{"compound": "zinc-blende GaP", "system": "La substituting for Ga (La_Ga), uncharged", "method": "PBEsol (partly with r2SCAN force constants) + T-matrix", "remark": "not checked against measurements; from a small supercell, whose images affect the defect strongly; rough, as an atom is too loosely held to be harmonic", "frequency of resonant phonon scattering [THz]": 0.91}
{"compound": "gas-phase reaction Zr(NHtBu)4 → Zr(NH2)(NHtBu)3 + Me2C=CH2", "method": "ωB97M-V//PBE0-D3(BJ)", "remark": "not checked against measurements", "reaction enthalpy ΔHr at T = 298 K [kJ/mol]": 68.0, "reaction Gibbs free energy at 298 K and 1 bar [kJ/mol]": 6, "reaction Gibbs free energy at 500 K and 1 bar [kJ/mol]": -40, "reaction Gibbs free energy at 700 K and 1 bar [kJ/mol]": -85}
{"compound": "calcium-doped Hf0.5Zr0.5O2, antipolar orthorhombic phase (Pbca), 3.12% of cation sites doped, 1.56% of oxygen sites vacant as compensation", "system": "coherent with the (111) plane of the polar phase at +3% biaxial strain, in its own most stable orientation, one SQS supercell (Zr16Hf15CaO63)", "method": "HSE06 on r2SCAN+rVV10 geometries", "remark": "not checked against measurements", "E_HOMO − E_HOMO(polar Pca2_1 film), anion-aligned [eV]": -0.05, "anion-aligned conduction band edge, with the polar Pca21 film's conduction band edge as zero [eV]": 0.18}
{"compound": "nitrogen-on-oxygen substitutional defect in amorphous indium-gallium-zinc oxide (In:Ga:Zn molar ratio of 2:3:1)", "system": "in place of an O atom that was bonded to two Ga (1.95, 2.12 Å) and two In (2.13, 2.30 Å)", "method": "HISS", "remark": "a learned potential made the glass; not checked against measurements, and a related check on crystals missed; one site in one model", "(+/-) transition level below the conduction band [eV]": 1.49, "(+/-) transition level above the valence band [eV]": 1.98}
{"compound": "pseudomorphic Zr film on Hf(0001)", "system": "film thickness of 2 monolayers", "method": "r2SCAN+rVV10", "remark": "the slab's magnetism may be an artefact", "workfunction [eV]": 4.12, "shortest distance between the first layer and substrate Hf atoms [Å]": 3.20, "absolute value of the Hirshfeld-projected spin moment per atom, top layer [Bohr magnetons]": 0.95, "d-band center of the top layer relative to the Fermi level [eV]": 1.45}
{"compound": "C16 Al2Cu", "system": "Cr substituting for Al (Cr_Al)", "method": "PBEsol", "remark": "not checked against measurements", "V_rel [Å³]": -3.4, "solute local moment [Bohr magnetons]": 2.9, "defect-induced magnetic moment change ΔM [Bohr magnetons]": 3.1, "slope of the defect formation energy versus biaxial strain in the (001) plane (tensile positive) [meV/%]": -1, "slope of defect formation energy vs. axial tensile strain, uniaxial stress in the [100] direction [meV/%]": 0}
{"compound": "short-circuited TiB2(0001)/Pca2_1-Hf0.5Zr0.5O2(001)/TiB2(0001) heterostructure with each electrode terminated by its B plane", "system": "8 cation layers thick, ordered alloy, AlB2-type TiB2 strained to match the film, abrupt interfaces, single domain, polarization relative to cubic fluorite", "method": "r2SCAN+rVV10", "remark": "not checked against measurements", "electric field across the film thickness (negative when opposing the polarisation) [MV/cm]": 3.6}
{"compound": "Ti-doped polar orthorhombic Hf0.5Zr0.5O2 (Pca2₁) with Ti on 6.25% of cation sites", "system": "(001) growth plane, -3% biaxial strain, disorder represented by a single quasi-random Hf15Zr15Ti2O64 supercell", "method": "HSE06 on r2SCAN+rVV10 geometries", "remark": "not checked against measurements", "computed VBM–CBM gap (counting any defect levels) [eV]": 4.74}